compound  space group  case  functional  result
Al3PAs2  I-4m2  neutral missing aluminum atom (v_Al) (next to 4 As), 30-atom cell  r²SCAN  mean outward relaxation of the nearest neighbours around the defect -0.165 Å; maximum change in position of a host atom 0.185 Å
PbCdTe2  R-3m  (10-10) surface, 5.2 Å film  GGA-PBE  specific surface energy 0.20 J/m²